crystal	case	functional	remark	E_form using SiH4 gas and H2 gas as references [eV]	change in adsorption energy relative to the clean surface (positive = weaker binding) [eV]
SiH on Si-precovered Rh(211) (20.6 Si/nm²)	supercell area of 1.07 nm²	rev-vdW-DF2	this method missed its lab check on clean surfaces; the surface itself rearranges; the layer rearranges into a lower form than its reference; the layer has a lower arrangement that the search missed	-0.48	2.19